Computed values

AgCoCrS3 (space group P3m1), element: Co by PBEsol+U+V -> mean U by linear response 6.73 eV, mean V to the ligands by linear response 0.62 eV, d share of the valence-band top by PBEsol+U+V 18 %